Sr₂Ag₂In in C2/c, (100) facet, 20.5 Å film; TM; vacuum work function 2.49 eV
NbW₂Mo in F4̄3m, (110) facet, 4.5 Å film; PBEsol; vacuum work function 4.47 eV
In2Ga4As3Sb3 in P31m, (10-10) surface, 19.1 Å film; PBEsol; specific surface energy 0.49 J/m²
Sb2S3 in P21/m, sheet, 1 layer; r2SCAN+D3(BJ); energy of cleavage 0.41 J/m²